Calculated properties

AgInS2Se2Sn (space group No. 74) | r2SCAN | bulk modulus: 64 GPa
O4WY (space group No. 65) | r2SCAN+U | energy of a vacancy of O in a face: 4.62 eV
Na7LiPt8As8S16 (space group P1) | rev-vdW-DF2 | density: 5.42 g/cm³ | energy above competing phases: 26 meV/atom
AgCs2S4V (0 0 1) surface (space group No. 70) | r2SCAN+rVV10 | surface energy: 0.18 J/m²
Li3O4V (space group No. 31) | r2SCAN+rVV10 | net moment: 0.00 μB per atom
Pd7Te2 (space group No. 148) | LDA | energy of formation: -0.25 eV per atom
Cu3LiV3 (space group No. 65) | r2SCAN | density: 6.56 g/cm³ | energy above competing phases: 46 meV/atom | cohesive energy: 3.87 eV/atom | states at Fermi level: 0.58 per eV per atom
TlPO2F2 (space group Cmcm), (010) surface | r2SCAN+rVV10 | surface energy: 0.17 J/m²
BaO12W6 (space group No. 87) | r2SCAN | energy of formation: -2.16 eV per atom
MoS4Te2Ti2 (space group No. 166) | r2SCAN | shear modulus: 21 GPa | Young's modulus: 52 GPa
WSi2N4 (space group P-6m2), (10-10) surface | r2SCAN (remark: may be polar) | surface energy: 4.24 J/m²
B4BiO12Sc3 (space group No. 146) | r2SCAN | electron self-trapping energy: 1.14 eV | depth of the self-trapped electron's level: 2.66 eV | self-trapping energy of an electron on a metal or metalloid: 1.14 eV
PbZrO3 (space group Pnma) | r2SCAN | electronic permittivity by r2SCAN: 5.93 [experimental value: PbZrO3 (Pbam): electronic permittivity = 4.8]
ScIrO3 (space group R-3), Y on Sc's site | r2SCAN, against HSE06's band edges | defect's donor level, below the conduction-band bottom: 3.00 eV | defect's deepest level, from the nearer band edge: 0.35 eV
O3TeTh2 (space group No. 129) | r2SCAN+rVV10 | net moment: 0.00 μB per atom
Bi3SbTe2 (space group No. 15) | r2SCAN+rVV10 | density: 8.52 g/cm³ | energy above competing phases: 105 meV/atom | cohesive energy: 2.63 eV/atom | states at Fermi level: 0.64 per eV per atom